CsCl-type RhIn [Pm-3m], -0.5% biaxial strain in the (110) plane by PBEsol+DMFT → calculated Eg 0.0 eV
monoclinic ordered Mg0.5Zn0.5MoO4 [P2, #3], sheared by +2.25% between the [010] and [001] axes by AM05 (remark: doubtful: the differences between the cells may be largely numerical noise or rounding) → average electron effective mass 1.30 m_0